Simulation summary

Q: What does RPBE//rev-vdW-DF2 give for CH₃CH₂OH* → CH₃CH₂O* + H* on Ru(0001) precovered with 1.3 dmbd nm⁻² (1.59 nm² cell, dmbd: 2,3-dimethylbutadiene) (remark: the clean surface's cell may differ in width)?
A: The ΔΔE_TS (covered − clean, each vs. gas phase) is 0.11 eV.

Q: What does r²SCAN+rVV10//rev-vdW-DF2 give for the formation of HCOO* and H* from HCOOH* on the Rh(111) slab with EtCp preadsorbed at a surface density of 1.9 nm⁻² (1.57 nm² cell) (remark: the same calculation in rev-vdW-DF2 missed its lab check on clean surfaces' barriers; the slab's lower magnetic state isn't used; the clean surface's cell may differ in width)?
A: The ΔΔE_TS (covered − clean, each vs. gas phase) is -0.16 eV.